{"compound": "galena (PbS)", "space_group": "Fm-3m", "system": "(110) face", "method": "r2SCAN", "surface energy [J/m²]": 0.30}
{"compound": "(110) half-Heusler MnCoTe surface", "method": "r2SCAN", "surface energy [J/m²]": 1.09}
{"compound": "(110) CeSr2O4 surface", "space_group": "Pbam", "method": "r2SCAN+rVV10", "surface energy [J/m²]": 1.20}
{"compound": "(001) MnRaPF surface", "space_group": "P4/nmm", "system": "spin polarization neglected", "method": "r2SCAN", "remark": "may be polar", "surface energy [J/m²]": 1.29}
{"compound": "AgZnGaTe3", "space_group": "I-42d", "system": "(105) surface", "method": "r2SCAN+rVV10", "remark": "perhaps lowered by a distortion", "surface energy [J/m²]": 0.44}
{"compound": "(011) ZrHfC surface", "space_group": "Imma", "method": "r2SCAN", "surface energy [J/m²]": 2.39}
{"compound": "(100) Zn2SiSe4 surface", "space_group": "I-4", "method": "r2SCAN+rVV10", "surface energy [J/m²]": 0.59}
{"compound": "(10-12) AuScSi surface", "space_group": "P-6m2", "method": "r2SCAN", "surface energy [J/m²]": 1.42}
{"compound": "TcIr4", "space_group": "I4/m", "system": "(231) surface", "method": "r2SCAN", "surface energy [J/m²]": 3.01}
{"compound": "(31-2) Hf2Y3N4 surface", "space_group": "C2/m", "method": "r2SCAN", "surface energy [J/m²]": 1.28}
{"compound": "(010) In2NiCa surface", "space_group": "Cmcm", "system": "spin polarization neglected", "method": "r2SCAN+rVV10", "surface energy [J/m²]": 0.93}
{"compound": "(011) Co3Tb2Ge5 surface", "space_group": "Ibam", "method": "r2SCAN", "surface energy [J/m²]": 1.39}
{"compound": "(01-12) V2Mg3O8 surface", "space_group": "R-3m", "method": "r2SCAN", "surface energy [J/m²]": 1.23}
{"compound": "(110) CdTm2Ge2 surface", "space_group": "P4/mbm", "method": "r2SCAN", "surface energy [J/m²]": 1.25}
{"compound": "ZnSc2O4", "space_group": "Fd-3m", "system": "(100) surface", "method": "r2SCAN+rVV10", "surface energy [J/m²]": 1.44}
{"compound": "(100) Ge3P4 surface", "space_group": "P-43m", "method": "r2SCAN", "surface energy [J/m²]": 0.60}